1. hexagonal AlC4SiZr6 in No. 187: r2SCAN+rVV10 average DOS within approximately ±0.4 eV of the Fermi level 0.267 states/eV per atom
2. MnFePtCo in Pmmm: DFT (PBEsol) (remark: doubtful: the average over energy may be far from the value at the Fermi level itself, and can even change the other way) average DOS within approximately ±0.4 eV of the Fermi level 1.208 states/eV per atom
3. SnSTe in P3m1, at 2 GPa: PBE+D3(BJ) average DOS within approximately ±0.4 eV of the Fermi level 0.404 states/eV per atom
4. hexagonal ordered Ta0.5Nb0.5C in No. 174, pressurized to 5 GPa: RPBE average DOS within approximately ±0.4 eV of the Fermi level 0.526 states/eV per atom
5. hexagonal C3NNb4 in No. 187: LAK average DOS within approximately ±0.4 eV of the Fermi level 0.610 states/eV per atom
6. monoclinic NbS7SeW3 in No. 8, uniaxial strain ∥ [100]: +2%: PBE+D3(BJ) average DOS within approximately ±0.4 eV of the Fermi level 0.240 states/eV per atom, E(ε) − E(0) 1.096 meV/atom, tension-positive uniaxial stress 1.093 GPa
7. hexagonal Co2S6Ta9 in No. 189, under biaxial strain of +1.5% in the (0001) plane: RPBE average DOS within approximately ±0.4 eV of the Fermi level 0.492 states/eV per atom
8. orthorhombic B5N6Sb in No. 38, fixed AlB5N6 cell: GFN1-xTB (tight binding) (remark: doubtful: it relaxed to a cell whose proportions differ from the given one's by over 8%) average DOS within approximately ±0.4 eV of the Fermi level 0.335 states/eV per atom